DFT results

Compound	Symmetry	Functional	Hole conductivity effective mass (directional harmonic mean) [mₑ]
Ca4NPSe	Cmcm	r²SCAN+D4	0.394